Calculated properties

ωB97X-D3(BJ) gives gaseous SiMe2(vinyl)⁻ (singlet, anion of: dimethyl(vinyl)silicon) a Si Hirshfeld charge of -0.15 e, a Hirshfeld partial charge on each Me ligand of -0.25 e and a Hirshfeld group charge q(CH=CH₂) of -0.35 e. r2SCAN meta-GGA gives BaCuSn2 (Cmcm, No. 63) (r2SCAN-optimized geometry with lattice parameters c < a < b) a product of bulk resistivity and electron mean free path for current along a, with constant mean free path of 16.3 ×10⁻¹⁶ Ω m², a ρ₀λ product along b (constant mean free path approximation) of 42.6 ×10⁻¹⁶ Ω m², a c-axis ρ₀λ figure of merit in the constant-mean-free-path approximation of 15.0 ×10⁻¹⁶ Ω m² and a ρλ (constant λ, from direction-averaged σ) of 19.8 ×10⁻¹⁶ Ω m². r2SCAN meta-GGA predicts that an O atom (bonded to 4 In; 3.01 Å from the defect) at an O vacancy (charge 0; the missing O was bonded to 2 In, 1 Ga and 1 Zn; nearest metals In at 1.4 Å, Ga at 1.7 Å, Zn at 2.5 Å, In at 2.5 Å and In at 3.7 Å) in amorphous In-Ga-Zn oxide (In:Ga:Zn = 3:1:1) (remark: such values missed their lab check; a learned potential made the glass) has a ¹⁷O quadrupolar coupling constant C_Q of -1.62 MHz and an electric field gradient asymmetry parameter of 0.18. ωB97M-V//r2SCAN+rVV10 gives trimethoxy(propyl)silane adsorbed on methyl-terminated amorphous SiO2 with residual OH (2.8 Si-CH3 and 1.4 OH per nm²), a model of SiOCH (slab cell with a surface area of 1.45 nm²) (remark: not checked against measurements; one patch of a glass that a learned potential made; the slab may have a lower form) a molecular ΔE_ads (negative for binding) of -1.05 eV. r2SCAN+rVV10 gives (La_Hf, V_O) defect pair at the 180° domain wall parallel to (010) in the polar orthorhombic Pca2₁ phase of HfO2 (sign change of the tetragonal order parameter at a locally Pbca wall, polar sheets in register, charge +1 defect at (x, y, z) = (0, 0, 0) and (0.25, -0.25, 0.25) of the nonpolar parent cell, 3-fold O site, one such defect every 53 Å² of wall) a distance from La to its nearest bonded neighbour at the lowest-energy domain-wall site of 2.20 Å, a net Bader charge of La at its preferred position at the wall of 2.11 e, a shortest lanthanum bond in the energetically preferred domain of 2.19 Å and a Bader charge of La in its preferred domain of 2.11 e. PBE0-D3(BJ)//ωB97X-D3(BJ) predicts that the ionizing collision of an electron with a free WHF4 molecule producing WHF3 + F⁺ + 2e (remark: not checked against measurements) has a 0 K thermochemical limit for the reaction of 22.25 eV. DFT (PBEsol) predicts that rutile-structured TiO2 ((111) film at -3% biaxial strain, space group Cm, the ideal rutile cell's axes a ≤ b, single domain at 0 K and fixed strain) (remark: the same calculation in r2SCAN+rVV10 missed its lab check; functionals disagree over twofold along one direction; functionals disagree on how polar it is; the cell is polar, so this may be a frozen ferroelectric's response; undoped rutile TiO2 comes out much too soft) has a mean zero-frequency dielectric permittivity ε(0) of 125, a static k value in the film thickness direction of 150, a static dielectric constant along a of 112, a static relative permittivity along the b axis of 112 and a c-axis static dielectric constant of 151. r2SCAN meta-GGA predicts that an O atom (bonded to 1 In, 1 Ga and 2 Zn; 3.36 Å from the defect) at interstitial H (charge -1; as a hydroxyl; nearest metals In at 2.6 Å, In at 2.6 Å, In at 2.8 Å, Zn at 3.1 Å and In at 3.2 Å) in a-In–Ga–Zn–O with cation ratio In:Ga:Zn = 2:2:1 (remark: such values missed their lab check; a learned potential made the glass; metals trap two of the electrons, and in HSE06 such forms are almost never as stable as charge +1; includes a lasting rearrangement of the glass) has a ¹⁷O quadrupolar coupling constant C_Q of 3.06 MHz and an electric field gradient asymmetry parameter of 0.38. r2SCAN+rVV10 predicts that a 2-atom Au cluster on Ru(0001), with a full layer of H in fcc hollows (lowest form found, unreacted with the surface) (remark: this method missed its lab check; rests on an intact structure that is metastable against reacting with the surface) has a binding energy per atom relative to isolated adatoms (positive = bound) of 0.08 eV, an energy required to detach a single atom from the cluster onto the bare surface as an isolated adatom of 0.16 eV, an energy per atom relative to the bulk metal of 1.52 eV and an E_bind per atom, free-atom reference (positive = stable) of 2.30 eV. HSE06 on r2SCAN geometries gives a Ga atom (bonded to 4 O at 1.81 to 1.91 Å) in InGaZnO4 in a low-density amorphous state at 5.24 g/cm³ (quenched structure 2, no defects) (remark: such values missed their lab check; a learned potential made the glass) a C_Q(⁷¹Ga) of 21.9 MHz. r2SCAN-D4//ωB97X-D3(BJ) gives the dissociation of WOF into WO and F in the gas phase (remark: not checked against measurements; a ground state's spin is unsure) a BDE at 0 K of 6.32 eV. rev-vdW-DF2 predicts that benzaldehyde adsorbed on bare β-Mo2N(001) (coverage 0.69 per nm², intact) (remark: the same calculation in r2SCAN+rVV10 missed its lab check; the surface is metastable, as it has a lower form) has an E_slab+ads − E_slab − E_ads,free of -3.67 eV.